Relaxed structures from a DFT study of an O vacancy near the interface of ZrO2/SiO2 on Si(001)

They can include metastable forms and reference structures, such as a clean host or a free molecule. Learned potentials proposed many of the starting structures, and made any amorphous part.

A periodic cell (H8O259Si244Zr66, charge +1, net moment 1 μB), relaxed in HSE06:
577
Lattice="10.8885 10.8885 0 -10.8885 10.8885 0 1.0815 -0.3679 38.1182" pbc="T T T"
O -2.565 8.102 0.22
O -8.032 13.608 0.161
O 2.853 13.605 0.156
O -2.56 18.989 0.221
Si -1.428 9.261 0.29
Si -6.857 14.733 0.303
Si 4.03 14.728 0.295
Si -1.428 20.153 0.295
Si 1.598 1.722 0.436
Si 2.005 7.049 0.393
Si 1.603 12.6 0.441
Si 2.013 17.947 0.418
Si -3.686 6.968 0.521
Si -6.779 9.389 0.461
Si 4.107 9.38 0.452
Si -3.678 17.851 0.519
Si -1.714 3.566 0.639
Si -3.38 12.682 0.6
Si 7.498 12.68 0.593
Si -1.708 14.457 0.644
Si 0.244 8.143 1.57
Si -8.059 10.942 1.65
Si 2.833 10.933 1.65
Si 0.244 19.038 1.579
Si 3.024 5.453 1.734
Si -2.41 10.899 1.738
Si 8.473 10.901 1.737
Si -5.217 13.665 1.681
Si 5.668 13.665 1.681
Si 3.032 16.338 1.739
Si -2.579 5.38 1.824
Si -5.251 8.187 1.775
Si 5.638 8.181 1.767
Si -2.574 16.268 1.83
Si 0.102 2.754 1.872
Si 0.108 13.641 1.872
Si -1.102 6.788 3.019
Si -9.359 9.534 3.028
Si 1.528 9.527 3.024
Si -6.616 12.265 3.005
Si 4.272 12.262 3.004
Si -1.1 17.678 3.024
Si 1.558 4.152 3.087
Si 4.341 6.792 3.145
Si -3.854 9.566 3.075
Si 7.031 9.563 3.071
Si 1.562 15.038 3.089
Si -1.107 1.287 3.21
Si -3.967 4.103 3.18
Si -6.545 6.792 3.151
Si -1.104 12.175 3.212
Si -3.965 14.99 3.182
Si -7.976 8.184 4.409
Si -2.482 8.159 4.396
Si 2.913 8.183 4.407
Si -5.258 10.912 4.409
Si 5.63 10.91 4.408
Si -7.961 13.626 4.402
Si 2.929 13.623 4.403
Si -2.484 19.049 4.396
Si -2.541 2.703 4.457
Si 0.213 5.483 4.462
Si -10.636 10.834 4.52
Si 0.256 10.831 4.519
Si -2.539 13.591 4.457
Si 0.216 16.37 4.463
Si -5.245 5.461 4.562
Si -5.247 16.35 4.559
Si -1.157 4.086 5.794
Si 4.251 4.077 5.828
Si -3.831 6.83 5.828
Si 1.568 6.839 5.802
Si -6.603 9.539 5.784
Si -1.151 9.492 5.82
Si 4.284 9.538 5.783
Si -3.906 12.248 5.803
Si 6.982 12.247 5.802
Si -9.284 12.257 5.81
Si 1.605 12.255 5.811
Si -1.156 14.974 5.795
Si 4.252 14.964 5.828
Si -3.833 17.719 5.826
Si 1.569 17.728 5.804
Si -1.153 20.381 5.82
Si -2.525 10.881 7.138
Si 8.363 10.882 7.138
Si 0.212 2.725 7.155
Si -2.495 5.444 7.188
Si 2.91 5.468 7.16
Si -5.227 8.187 7.161
Si 0.208 8.153 7.189
Si 5.661 8.187 7.161
Si -7.938 10.902 7.183
Si 2.952 10.901 7.184
Si -5.251 13.613 7.164
Si 0.213 13.612 7.155
Si 5.638 13.612 7.165
Si -2.496 16.332 7.186
Si 2.911 16.356 7.16
Si 0.207 19.042 7.189
Si -1.173 1.359 8.499
Si -3.889 4.078 8.522
Si 1.56 4.111 8.514
Si -6.593 6.806 8.515
Si 4.294 6.806 8.515
Si -9.317 9.525 8.522
Si -3.861 9.543 8.526
Si 1.572 9.524 8.523
Si 7.027 9.543 8.526
Si -1.172 12.246 8.499
Si -6.575 12.262 8.548
Si 4.314 12.262 8.549
Si -3.889 14.966 8.521
Si 1.56 14.999 8.514
Si -1.144 6.802 8.561
Si -1.145 17.691 8.56
Si 2.953 2.781 9.862
Si -5.24 5.442 9.886
Si 0.211 5.439 9.912
Si 5.648 5.443 9.886
Si -7.936 8.178 9.884
Si -2.522 8.173 9.904
Si 2.953 8.177 9.885
Si 8.366 8.173 9.903
Si -5.194 10.908 9.896
Si 0.169 10.865 9.853
Si 5.694 10.907 9.897
Si 11.057 10.865 9.852
Si -2.54 13.593 9.88
Si 8.349 13.593 9.881
Si 2.953 13.669 9.863
Si 0.211 16.327 9.911
Si 1.561 1.376 11.098
Si 1.561 12.264 11.098
Si -1.202 4.082 11.223
Si -3.901 6.812 11.245
Si 1.587 6.817 11.246
Si 6.988 6.812 11.245
Si -6.532 9.529 11.226
Si 4.357 9.528 11.227
Si -1.202 14.97 11.222
Si 1.586 17.706 11.244
Si 4.316 4.102 11.296
Si -1.182 9.536 11.29
Si 9.706 9.535 11.289
Si -3.861 12.243 11.313
Si 7.027 12.244 11.314
Si 4.316 14.991 11.296
Si -7.92 10.971 12.427
Si 2.968 10.971 12.427
Si 0.175 2.651 12.46
Si 0.174 13.539 12.46
Si -2.55 5.461 12.601
Si 2.967 5.513 12.636
Si 0.22 8.171 12.604
Si -2.549 16.35 12.599
Si 2.966 16.402 12.634
Si 0.22 19.059 12.603
Si -5.205 8.175 12.663
Si 5.684 8.173 12.664
Si -2.557 10.847 12.725
Si 8.332 10.846 12.724
Si -5.212 13.616 12.684
Si 5.677 13.617 12.685
Si 1.531 4.04 13.736
Si 1.531 14.929 13.734
Si -9.22 9.602 13.768
Si 1.67 9.602 13.769
Si -1.159 6.816 13.958
Si -6.611 12.202 13.955
Si -1.103 12.209 13.956
Si 4.278 12.202 13.954
Si 9.786 12.209 13.954
Si -3.873 15.008 14.05
Si -1.158 17.704 13.957
Si -6.634 6.916 14.082
Si 4.256 6.914 14.085
Si 7.013 15.009 14.054
Si -3.882 9.476 14.179
Si 7.008 9.475 14.18
Si 2.621 2.518 15.098
Si 0.043 5.177 15.092
Si 2.621 13.407 15.095
Si 0.044 16.066 15.091
Si 0.564 0.184 15.187
Si -2.163 2.966 15.217
Si -7.608 8.775 15.242
Si 3.284 8.776 15.242
Si 0.565 11.073 15.187
Si -2.164 13.856 15.218
Si -5.791 10.4 15.254
Si 5.1 10.402 15.253
Si -5.029 5.764 15.351
Si 5.863 5.759 15.351
Si -2.644 7.845 15.5
Si 8.245 7.843 15.501
O 1.564 1.393 15.632
O 1.564 12.283 15.631
O -1.05 4.083 15.698
O -1.049 14.972 15.697
O -3.823 6.764 15.802
O 7.066 6.763 15.801
H 0.823 5.8 16.183
H 0.824 16.688 16.183
O 3.044 3.325 16.445
O 3.042 14.218 16.441
O 0.325 10.253 16.591
O -2.719 13.099 16.557
O 8.176 13.091 16.556
O 0.321 21.14 16.59
O 2.506 8.663 16.715
H -5.513 10.827 16.656
H 5.377 10.828 16.655
O 2.499 19.548 16.715
O 5.155 5.378 16.769
O 5.142 16.285 16.769
O -1.977 8.1 16.993
O -1.978 18.984 16.994
Si 1.299 9.37 17.558
Si 1.294 20.258 17.558
Si 2.585 3.394 17.991
O -0.847 5.937 18.048
Si 2.586 14.282 17.987
O -4.417 14.407 18.001
O 6.475 14.423 17.968
O 1.07 4.005 18.124
Si -3.011 13.609 18.061
Si 7.872 13.613 18.052
O 1.073 14.894 18.129
O -0.841 16.825 18.052
Si 5.322 4.636 18.181
Si -1.089 7.527 18.233
Si 5.319 15.529 18.173
Si -1.092 18.414 18.237
O 0.35 8.26 18.251
O 0.344 19.154 18.258
O -1.664 3.5 18.535
O -1.659 14.389 18.536
O -8.241 12.806 18.619
O 2.65 12.802 18.609
O 3.826 4.212 18.671
Si -0.385 4.514 18.684
O -8.915 10.27 18.721
O 1.972 10.268 18.726
O 3.828 15.096 18.668
Si -0.382 15.403 18.69
O -3.353 12.383 19.032
O 7.504 12.4 19.032
O -4.954 5.557 19.362
O 5.939 5.564 19.362
Si -8.834 11.652 19.556
Si 2.056 11.655 19.554
O -1.841 7.78 19.681
O -1.853 18.657 19.682
O 0.552 1.247 19.955
O 0.554 12.144 19.95
O -4.222 10.109 20.062
O 6.653 10.111 20.052
O -0.177 4.74 20.265
Si -3.338 11.458 20.338
Si 7.535 11.459 20.327
O -0.174 15.627 20.272
O -1.758 11.141 20.594
O 9.116 11.139 20.561
Si -4.529 5.196 20.881
O -7.958 11.483 20.904
O 2.931 11.492 20.903
Si -4.514 16.084 20.878
Si -0.494 1.026 21.138
Si -0.474 11.921 21.149
O -3.078 4.569 21.186
O -3.066 15.446 21.173
Si -1.679 8.011 21.279
Si -1.685 18.89 21.28
Zr -4.912 8.813 21.359
Zr 5.982 8.81 21.354
O 5.27 15.049 21.526
O -5.607 15.052 21.521
O -4.554 6.665 21.583
O 6.351 6.662 21.587
O -0.529 8.98 21.699
O -3.831 12.134 21.714
O 7.054 12.131 21.71
O -0.52 19.849 21.68
O 3.253 5.771 21.768
O 3.253 16.658 21.783
Zr -1.166 4.472 21.88
Zr -1.164 15.366 21.888
O -0.854 2.412 21.966
O -6.751 8.246 22.003
O 4.143 8.243 21.993
O -0.837 13.304 21.981
O -1.549 6.603 22.13
O -3.041 8.565 22.078
O 7.85 8.571 22.081
O -1.56 17.486 22.14
O 2.849 3.165 22.239
O 2.828 14.054 22.247
Si 3.893 4.378 22.281
O 1.55 7.699 22.259
Si 3.881 15.258 22.289
O 1.545 18.578 22.273
O 0.18 0.292 22.421
O 0.236 11.201 22.425
Si 3.017 7.193 22.48
Si 3.014 18.081 22.489
O -5.491 10.279 22.659
O 5.41 10.267 22.662
Zr -7.76 11.933 22.814
Zr 3.108 11.937 22.817
O 0.392 4.805 23.237
Zr 0.699 9.238 23.221
Zr 0.69 20.129 23.215
O 0.398 15.693 23.261
Zr -3.301 6.637 23.383
O -8.3 9.974 23.374
O 2.599 9.975 23.379
Zr -3.313 17.526 23.405
Zr -4.308 11.759 23.606
Zr 6.571 11.759 23.6
O -6.018 12.821 23.672
O 4.856 12.815 23.663
O 1.606 1.828 23.826
O 3.857 4.595 23.936
O -4.419 5.024 23.939
O 1.622 12.731 23.884
O 3.858 15.47 23.95
O -4.42 15.913 23.946
Zr -0.453 1.553 24.048
O -2.036 4.883 24.019
O -2.034 15.773 24.031
O 3.342 7.21 24.148
O -5 7.614 24.145
Zr -0.445 12.453 24.057
O -2.469 12.896 24.105
O 8.411 12.889 24.102
O 5.884 7.615 24.158
Zr -6.448 9.213 24.227
Zr 4.444 9.205 24.227
O 3.342 18.094 24.158
Zr 1.851 3.839 24.254
Zr 1.85 14.74 24.29
Zr -0.469 6.034 24.826
O 0.568 7.844 24.784
O -0.256 10.637 24.841
O 10.641 10.631 24.85
Zr -0.476 16.923 24.843
O 0.571 18.735 24.791
O -2.179 7.446 24.87
O -2.168 18.334 24.883
O -4.657 10.165 24.985
O 6.229 10.17 24.991
Zr 5.03 5.935 25.105
Zr -3.378 14.517 25.144
Zr 7.515 14.512 25.139
Zr 5.055 16.827 25.084
O -7.172 11.199 25.207
O 3.707 11.218 25.219
O 0.111 3.076 25.359
O 0.111 13.979 25.388
O 1.371 5.489 25.56
O -4.315 12.58 25.622
O 6.56 12.589 25.617
O 1.373 16.39 25.587
Zr -6.357 13.085 25.819
Zr 4.525 13.085 25.815
O 2.711 3.026 25.998
Zr 2.139 7.32 26.136
O -7.178 8.76 26.144
O 3.704 8.772 26.138
O 2.711 13.956 26.083
O -5.301 14.905 26.061
O 5.596 14.912 26.063
Zr 2.129 18.231 26.125
O -4.206 6.287 26.471
O 6.702 6.273 26.46
O 3.751 6.035 26.64
O -2.286 9.768 26.631
O 8.613 9.762 26.642
O 3.756 16.902 26.631
O -1.123 6.003 26.703
O -1.112 16.89 26.721
Zr -2.588 7.588 26.879
Zr 8.304 7.575 26.894
Zr -0.367 10.432 26.907
Zr 10.529 10.432 26.917
Zr 6.817 10.648 26.862
Zr -4.08 10.661 26.86
O 1.479 0.785 27.009
O -2.898 3.754 27.042
O 1.28 9.139 27.01
Zr -7.849 10.47 27.041
Zr 3.026 10.471 27.038
O 1.47 11.685 27.01
O -2.904 14.638 27.047
O 1.285 20.016 27.019
O -0.951 1.466 27.171
O -0.954 12.359 27.165
Zr 0.942 2.731 27.258
Zr 0.924 13.627 27.283
O -6.175 11.788 27.469
O 4.71 11.805 27.474
O -4.406 8.846 27.701
O 6.498 8.833 27.694
Zr -4.372 4.908 28.019
Zr -4.39 15.8 28.023
O -0.914 7.934 28.132
O 1.89 6.876 28.189
O 1.943 17.765 28.204
O -0.899 18.812 28.165
O -0.499 3.931 28.329
O -3.631 12.027 28.31
O 7.264 12.032 28.298
O -0.514 14.811 28.343
O 2.248 3.767 28.454
Zr -2.013 13.374 28.541
Zr 8.897 13.383 28.543
Zr 3.391 16.345 28.517
Zr 3.355 5.473 28.638
O -5.977 14.561 28.606
O 4.883 14.584 28.6
O 2.178 14.741 28.594
O -2.869 6.184 28.68
O -2.865 17.074 28.685
Zr -0.933 5.88 28.878
Zr -0.935 16.761 28.906
O -5.721 6.389 29.02
O 5.206 6.392 28.987
O -8.083 9.682 29.026
O 2.789 9.679 29.025
O -0.295 10.321 29.009
O 10.63 10.331 29.018
Zr 0.826 8.517 29.126
Zr 0.845 19.402 29.136
Zr 5.609 12.764 29.332
Zr -5.292 12.77 29.355
O 0.881 1.885 29.533
Zr -5.124 8.344 29.54
Zr 5.796 8.316 29.537
O 0.861 12.73 29.503
O 7.289 14.344 29.549
O -3.587 14.353 29.567
O -5.49 10.502 29.817
O 5.42 10.485 29.791
O -7.171 12.405 30.037
O 3.733 12.373 30.035
O 0.149 6.96 30.259
O 0.2 17.824 30.275
Zr 2.334 2.974 30.362
O -1.652 12.75 30.438
O 9.233 12.743 30.433
Zr 2.307 13.752 30.372
O 2.865 5.113 30.519
O 7.399 8.231 30.547
O -3.526 8.227 30.554
Zr 3.634 10.343 30.667
Zr -7.289 10.378 30.684
Zr -0.05 11.341 30.747
Zr 10.883 11.374 30.749
O -1.345 4.634 30.937
O -1.329 15.553 30.95
O 0.901 9.369 31.044
O 0.932 20.256 31.044
O -6.445 8.506 31.09
O 4.454 8.484 31.068
O -5.042 13.385 31.419
O 5.862 13.362 31.403
Zr -2.969 14.138 31.573
Zr 7.924 14.133 31.569
O 1.941 0.867 31.777
O 1.877 11.81 31.779
O 1.134 14.734 31.788
O 1.062 3.696 31.853
Si -3.203 8.418 32.124
Si 7.715 8.434 32.116
O 3.599 14.444 32.072
O 3.519 3.406 32.223
Si -0.306 4.504 32.157
Si -0.286 15.443 32.164
O -3.843 4.925 32.267
Zr 0.251 7.894 32.332
O -3.804 15.826 32.278
Zr 0.274 18.798 32.338
O 2.418 7.236 32.436
O -1.74 7.865 32.382
O -1.052 10.938 32.441
O 2.462 18.069 32.38
O -1.701 18.783 32.367
O -3.473 9.955 32.52
O 7.457 9.975 32.499
O 9.878 10.975 32.452
Zr 2.523 5.2 32.641
Si 4.825 13.554 32.642
Si -6.063 13.491 32.688
O 0.345 5.838 32.778
O 3.212 9.892 32.841
O -3.062 12.605 32.807
O 7.837 12.614 32.814
Zr 2.547 16.108 32.755
O -4.397 7.584 32.944
O 6.54 7.601 32.943
O -7.708 9.844 32.886
O 0.339 16.755 32.855
O -6.648 12.011 33.046
O 4.161 12.122 33.019
Zr -6.789 7.992 33.144
Si -2.508 11.13 33.115
Si 8.414 11.146 33.112
Si 2.7 11.399 33.145
O 4.753 5.978 33.155
Zr 4.064 7.98 33.162
Si -8.159 11.376 33.168
O 4.727 16.841 33.185
O -1.096 3.611 33.287
Si -4.509 5.935 33.302
Si 6.399 5.958 33.293
O -1.023 14.47 33.265
O -5.464 14.191 34.032
O 5.388 14.226 34.015
O 0.28 8.723 34.127
O 0.31 19.607 34.14
O 1.915 0.795 34.489
O 1.904 11.661 34.49
O 2.435 5.241 34.594
O -3.689 5.839 34.701
O -2.637 10.961 34.735
O 8.271 10.967 34.732
O 2.415 16.102 34.658
O -3.687 16.737 34.705
Si -0.888 3.446 34.943
Si -0.874 14.323 34.93
O 3.406 7.645 35.004
O 3.395 18.515 34.981
O 0.634 2.89 35.292
O 0.643 13.765 35.298
O -1.635 7.463 35.441
O -2.074 13.389 35.424
O 8.809 13.395 35.45
O -1.626 18.349 35.438
O 3.489 2.527 35.52
O -1.252 4.912 35.502
O 3.48 13.404 35.511
Si 5.103 13.677 35.547
O -1.247 15.794 35.472
Si 1.961 1.946 35.643
Si 2.437 6.478 35.636
Si -0.148 8.145 35.568
Si 1.959 12.808 35.649
Si -5.776 13.679 35.566
Si -0.145 19.037 35.577
Si -2.402 6.059 35.685
Si 7.818 12.142 35.747
O -4.675 12.468 35.703
O 6.208 12.47 35.655
Si -2.394 16.943 35.677
Si 2.437 17.384 35.672
Si -3.066 12.141 35.754
O 0.931 6.996 35.913
O 0.931 17.889 35.944
O -0.092 9.218 36.81
O -5.456 14.677 36.815
O 5.426 14.666 36.802
O -0.094 20.114 36.814
O 1.882 1.241 37.097
O 2.866 5.911 37.092
O 1.888 12.105 37.101
O 2.879 16.807 37.113
O -3.034 6.001 37.175
O -3.009 16.875 37.173
O -2.723 11.695 37.254
O 8.127 11.693 37.254
H -0.159 3.621 37.425
H -5.051 9.594 37.367
H 5.833 9.588 37.359
H -0.163 14.512 37.426
O -6.784 7.894 38.096
O 4.103 7.886 38.088
